Calculated properties

* AgAuIn4 [P4/mmm]: r2SCAN meta-GGA electric field gradient Vzz at Au 1.82 ×10²¹ V/m², quadrupole asymmetry parameter for gold 0.00, modulus of the gold nuclear quadrupole coupling e²Qq/h 24.0 MHz, highest NQR transition frequency for Au 12.0 MHz
* ordered Ga0.2Al0.8Sb [Imm2]: HSE06 with spin–orbit coupling S_undoped(600 K) with DOS scattering 221 μV K⁻¹
* hexagonal yttrium disilicide (10-10)/tetragonal bismuth oxyselenide (103): r²SCAN+rVV10 with HSE06 band edges (remark: this method failed a lab check: a barrier's change between two metals on one substrate) barrier height ΦBn -0.09 eV
* KF5 [P-1]: r2SCAN meta-GGA net magnetic moment μ 0.00 Bohr magnetons per atom
* La2IrPdP2 [P-6m2]: r2SCAN meta-GGA modulus of the iridium nuclear quadrupole coupling e²Qq/h 714 MHz, highest NQR transition frequency for Ir 357 MHz
* AgFe3(SO4)2(OH)6 [R-3m], at 300 K: r²SCAN+U phonon frequency below which 50% of the heat is carried 90 1/cm, phonon frequency below which 90% of the heat is carried 372 1/cm
* Y4RuIr [P2_1/c]: r2SCAN meta-GGA modulus of the iridium nuclear quadrupole coupling e²Qq/h 315 MHz, highest NQR transition frequency for Ir 158 MHz
* La2Ag2Ti3O10 [I4/mmm]: GW (G₀W₀@r²SCAN) calculated minimum vertical gap between the valence and conduction bands 3.93 eV, calculated E_gap with SO coupling 3.69 eV, calculated direct gap Eg,dir with spin-orbit coupling included 3.84 eV